Calculated properties

Q: What does r2SCAN+rVV10 give for SnSiGeO6 [P1] (-4.5% biaxial strain in the (001) plane) (remark: doubtful)?
A: The harmonic mean of the directional hole effective masses is 6.452 mₑ.

Q: What does r2SCAN give for GeSi5N8 [I-4] (-1% biaxial strain in the (110) plane) (remark: doubtful)?
A: The harmonic mean of the directional hole effective masses is 1.360 mₑ.

Task: estimate the LDA result for ordered Sn0.125Ge0.875Se [Cm, no. 8] (+1.6% (001) biaxial strain).
Answer: harmonic mean of the directional hole effective masses 0.538 mₑ, strain energy 3.675 meV/atom and avg. in-plane stress (+ = tension) 1.595 GPa

Task: estimate the rev-vdW-DF2 result for ZrSn3Se8 [P-3m1, no. 164] (remark: doubtful: the gap is so narrow that the bands may be inverted).
Answer: harmonic mean of the directional hole effective masses 0.553 mₑ

Task: estimate the RPBE result for silicon carbide [P3m1, no. 156] (ε = +3% along [0001], all other strain components zero).
Answer: harmonic mean of the directional hole effective masses 0.604 mₑ
When unstrained SiC (6H, P63mc) is measured, the hole mass is 1 m_e.

Q: What does PBEsol give for ordered CdS0.2Te0.8 [R3m, no. 160] (uniaxial strain ε = +0.8% along [11-20]) (remark: doubtful: the gap is so narrow that the bands may be inverted)?
A: The harmonic mean of the directional hole effective masses is 0.113 mₑ.

Q: What does GFN1-xTB (tight binding) give for AgCuBr2 [P3m1, no. 156] ((0001) plane strained biaxially by +1.5%, remaining dimensions unchanged) (remark: doubtful)?
A: The harmonic mean of the directional hole effective masses is 3.219 mₑ.

Q: What does PBE give for KYTi2O6 [P4/mmm, no. 123]?
A: The harmonic mean of the directional hole effective masses is 1.433 mₑ.

Q: What does PBEsol give for Cd7S5Se2 [I-4m2] (+3.38% shear strain between [001] and [110])?
A: The harmonic mean of the directional hole effective masses is 0.266 mₑ, the strain energy is 2.257 meV/atom and the shearing stress is 0.828 GPa.

Task: estimate the PBE+D3(BJ) result for ordered W0.75Mo0.25Se2 [Pmm2, no. 25].
Answer: harmonic mean of the directional hole effective masses 0.866 mₑ

Q: What does LDA give for ordered Cd0.5Zn0.5Ga2O4 [F-43m, no. 216] (remark: doubtful)?
A: The harmonic mean of the directional hole effective masses is 2.054 mₑ.

Task: estimate the LDA result for Cd3Zn2S3Se2 [R3m] (-3% uniaxial strain along [1-100]).
Answer: harmonic mean of the directional hole effective masses 0.243 mₑ